Compound & Symmetry & Method & Result \\
\hline
TaPd$_4$Au$_4$ & I4/mmm & r²SCAN & Pd quadrupolar coupling constant C$_Q$ (absolute value) 113 MHz; position of the highest-frequency peak in the palladium NQR spectrum 33.0 MHz \\
K2GaPuBr6 & P21/c & r2SCAN+U & Ga quadrupolar coupling constant C$_Q$ (absolute value) 1.70 MHz; position of the highest-frequency peak in the gallium NQR spectrum 0.941 MHz \\
BiMnS$_2$Cl & Pnma & r²SCAN & Mn quadrupolar coupling constant C$_Q$ (absolute value) 24.3 MHz; position of the highest-frequency peak in the manganese NQR spectrum 6.98 MHz; V$_{zz}$(Cl) -5.94 ×10²¹ V/m²; chlorine electric field gradient (EFG) asymmetry parameter 0.52; Cl quadrupolar coupling constant C$_Q$ (absolute value) 11.7 MHz; position of the highest-frequency peak in the chlorine NQR spectrum 6.12 MHz \\
SrLaCuTe$_3$ & P2$_1$/m & r2SCAN+rVV10 & La quadrupolar coupling constant C$_Q$ (absolute value) 9.78 MHz; position of the highest-frequency peak in the lanthanum NQR spectrum 2.08 MHz; V$_{zz}$(Cu) 1.40 ×10²¹ V/m²; copper electric field gradient (EFG) asymmetry parameter 0.09; Cu quadrupolar coupling constant C$_Q$ (absolute value) 7.45 MHz; position of the highest-frequency peak in the copper NQR spectrum 3.73 MHz \\
BiMnF$_5$ & C2/c & r2SCAN+U & Mn quadrupolar coupling constant C$_Q$ (absolute value) 27.6 MHz; position of the highest-frequency peak in the manganese NQR spectrum 7.84 MHz \\
SrNi$_2$S$_3$ & P4$_1$2$_1$2 & r²SCAN & Ni quadrupolar coupling constant C$_Q$ (absolute value) 37.6 MHz; position of the highest-frequency peak in the nickel NQR spectrum 19.7 MHz \\
huntite-type GdAl$_3$(BO$_3$)$_4$ & - & r²SCAN & Al quadrupolar coupling constant C$_Q$ (absolute value) 1.12 MHz; position of the highest-frequency peak in the aluminum NQR spectrum 0.299 MHz \\
KYVBr$_6$ & P$\bar{3}$1c & r2SCAN+U+rVV10 & Br quadrupolar coupling constant C$_Q$ (absolute value) 87.2 MHz; position of the highest-frequency peak in the bromine NQR spectrum 45.2 MHz \\
TlYGeCl$_6$ & P312 & r2SCAN+rVV10 & Ge quadrupolar coupling constant C$_Q$ (absolute value) 0.273 MHz; position of the highest-frequency peak in the germanium NQR spectrum 0.045 MHz; V$_{zz}$(Cl) -5.56 ×10²¹ V/m²; chlorine electric field gradient (EFG) asymmetry parameter 0.82; Cl quadrupolar coupling constant C$_Q$ (absolute value) 11.0 MHz; position of the highest-frequency peak in the chlorine NQR spectrum 6.08 MHz \\
HfMnP & Pnma & r²SCAN & Mn quadrupolar coupling constant C$_Q$ (absolute value) 12.8 MHz; position of the highest-frequency peak in the manganese NQR spectrum 3.49 MHz; V$_{zz}$(P) 1.74 ×10²¹ V/m²; phosphorus electric field gradient (EFG) asymmetry parameter 0.79 \\
Sc$_3$Mg$_2$Zr$_2$ & Cmmm & r²SCAN & Zr quadrupolar coupling constant C$_Q$ (absolute value) 25.8 MHz; position of the highest-frequency peak in the zirconium NQR spectrum 7.56 MHz \\
C$_{16}$H$_{17}$BrClNO$_2$ & P$\bar{1}$ & r2SCAN+rVV10 & Br quadrupolar coupling constant C$_Q$ (absolute value) 535 MHz; position of the highest-frequency peak in the bromine NQR spectrum 268 MHz; V$_{zz}$(Cl) 35.3 ×10²¹ V/m²; chlorine electric field gradient (EFG) asymmetry parameter 0.06; Cl quadrupolar coupling constant C$_Q$ (absolute value) 69.6 MHz; position of the highest-frequency peak in the chlorine NQR spectrum 34.8 MHz \\
Ti2Nb5Ru & Pbam & r²SCAN & Ru quadrupolar coupling constant C$_Q$ (absolute value) 80.4 MHz; position of the highest-frequency peak in the ruthenium NQR spectrum 22.9 MHz \\
Cu$_2$MnGeS$_4$ & Pmn2$_1$ & r²SCAN & Mn quadrupolar coupling constant C$_Q$ (absolute value) 11.8 MHz; position of the highest-frequency peak in the manganese NQR spectrum 3.54 MHz; V$_{zz}$(Ge) 0.44 ×10²¹ V/m²; germanium electric field gradient (EFG) asymmetry parameter 0.55; Ge quadrupolar coupling constant C$_Q$ (absolute value) 2.08 MHz; position of the highest-frequency peak in the germanium NQR spectrum 0.338 MHz \\
Sc$_3$Ge$_2$S & Immm & r²SCAN & S quadrupolar coupling constant C$_Q$ (absolute value) 0.836 MHz; position of the highest-frequency peak in the sulfur NQR spectrum 0.450 MHz \\
SrMg$_3$Zn & P2$_1$/m & r²SCAN & Zn quadrupolar coupling constant C$_Q$ (absolute value) 8.60 MHz; position of the highest-frequency peak in the zinc NQR spectrum 2.49 MHz \\
BiSnTaO6 & P-31c & r²SCAN & O quadrupolar coupling constant C$_Q$ (absolute value) 2.89 MHz; position of the highest-frequency peak in the oxygen NQR spectrum 0.772 MHz \\
Zr$_2$Ni$_2$Ge & P4/mbm & r²SCAN & Ni quadrupolar coupling constant C$_Q$ (absolute value) 16.5 MHz; position of the highest-frequency peak in the nickel NQR spectrum 8.69 MHz; V$_{zz}$(Ge) 5.02 ×10²¹ V/m²; germanium electric field gradient (EFG) asymmetry parameter 0.00; Ge quadrupolar coupling constant C$_Q$ (absolute value) 23.8 MHz; position of the highest-frequency peak in the germanium NQR spectrum 3.96 MHz \\
La$_2$Sc$_2$Pt$_2$O & I4/mmm & r²SCAN & Sc quadrupolar coupling constant C$_Q$ (absolute value) 10.1 MHz; position of the highest-frequency peak in the scandium NQR spectrum 1.95 MHz; V$_{zz}$(O) 0.06 ×10²¹ V/m²; oxygen electric field gradient (EFG) asymmetry parameter 0.00; O quadrupolar coupling constant C$_Q$ (absolute value) 0.040 MHz; position of the highest-frequency peak in the oxygen NQR spectrum 0.012 MHz \\
ZrZn$_2$ & P6/mmm & r²SCAN & Zn quadrupolar coupling constant C$_Q$ (absolute value) 16.0 MHz; position of the highest-frequency peak in the zinc NQR spectrum 4.80 MHz \\
Sc$_2$GaAl & Pmma & r²SCAN & Al quadrupolar coupling constant C$_Q$ (absolute value) 0.420 MHz; position of the highest-frequency peak in the aluminum NQR spectrum 0.124 MHz \\
ScMg2Zr & P4mm & r²SCAN & Zr quadrupolar coupling constant C$_Q$ (absolute value) 17.2 MHz; position of the highest-frequency peak in the zirconium NQR spectrum 5.15 MHz \\
SrIrO$_3$ & R$\bar{3}$c & r²SCAN & O quadrupolar coupling constant C$_Q$ (absolute value) 8.23 MHz; position of the highest-frequency peak in the oxygen NQR spectrum 2.46 MHz \\
α-CuAlCl$_4$ & - & r²SCAN & Al quadrupolar coupling constant C$_Q$ (absolute value) 0.442 MHz; position of the highest-frequency peak in the aluminum NQR spectrum 0.131 MHz; V$_{zz}$(Cl) 11.5 ×10²¹ V/m²; chlorine electric field gradient (EFG) asymmetry parameter 0.78; Cl quadrupolar coupling constant C$_Q$ (absolute value) 22.7 MHz; position of the highest-frequency peak in the chlorine NQR spectrum 12.4 MHz \\
C$_{20}$H$_{28}$Na$_2$O$_{26}$Zn & C2/m & r2SCAN+rVV10 & Zn quadrupolar coupling constant C$_Q$ (absolute value) 1.38 MHz; position of the highest-frequency peak in the zinc NQR spectrum 0.410 MHz \\
Cu$_2$AsF$_6$ & C2/c & r2SCAN+U+rVV10 & As quadrupolar coupling constant C$_Q$ (absolute value) 192 MHz; position of the highest-frequency peak in the arsenic NQR spectrum 96.5 MHz \\
KSr$_3$Cu$_4$Cl$_{12}$ & R32 & r2SCAN+U+rVV10 & Sr quadrupolar coupling constant C$_Q$ (absolute value) 15.1 MHz; position of the highest-frequency peak in the strontium NQR spectrum 2.33 MHz \\
LiMoO$_2$ & C2/m & r2SCAN+U & Mo quadrupolar coupling constant C$_Q$ (absolute value) 0.604 MHz; position of the highest-frequency peak in the molybdenum NQR spectrum 0.168 MHz; V$_{zz}$(O) -1.12 ×10²¹ V/m²; oxygen electric field gradient (EFG) asymmetry parameter 0.49; O quadrupolar coupling constant C$_Q$ (absolute value) 0.693 MHz; position of the highest-frequency peak in the oxygen NQR spectrum 0.199 MHz \\
BaMgRuP & P4/nmm & r2SCAN+rVV10 & Mg quadrupolar coupling constant C$_Q$ (absolute value) 2.04 MHz; position of the highest-frequency peak in the magnesium NQR spectrum 0.611 MHz; V$_{zz}$(Ru) 4.57 ×10²¹ V/m²; ruthenium electric field gradient (EFG) asymmetry parameter 0.00; Ru quadrupolar coupling constant C$_Q$ (absolute value) 50.8 MHz; position of the highest-frequency peak in the ruthenium NQR spectrum 15.2 MHz \\
HfZrNiP & P21/m & r²SCAN & Zr quadrupolar coupling constant C$_Q$ (absolute value) 11.3 MHz; position of the highest-frequency peak in the zirconium NQR spectrum 3.33 MHz; V$_{zz}$(Ni) -3.06 ×10²¹ V/m²; nickel electric field gradient (EFG) asymmetry parameter 0.28; Ni quadrupolar coupling constant C$_Q$ (absolute value) 12.0 MHz; position of the highest-frequency peak in the nickel NQR spectrum 6.08 MHz \\
Ba$_2$CuGa$_3$Sn$_4$ & P$\bar{4}$m2 & r²SCAN & Cu quadrupolar coupling constant C$_Q$ (absolute value) 7.05 MHz; position of the highest-frequency peak in the copper NQR spectrum 3.52 MHz \\
CaMg$_{14}$Al & Amm2 & r²SCAN & Al quadrupolar coupling constant C$_Q$ (absolute value) 6.76 MHz; position of the highest-frequency peak in the aluminum NQR spectrum 2.03 MHz \\